DFT results

compound, symmetry, case, method, remark, "W-rich equilibrium activation enthalpy of diffusion via V_C, with its most stable site as the zero of energy [eV]", "activation energy for C-vacancy-mediated diffusion at equilibrium under C-rich conditions, referenced to the most stable site [eV]"
WC, P-6m2, "dissolved Rh, rich limits set by the pure elements or spontaneous vacancies, ignoring other compounds", PBEsol on r2SCAN geometries, the same calculation in r2SCAN missed its lab check; this route is in doubt, 9.61, 11.08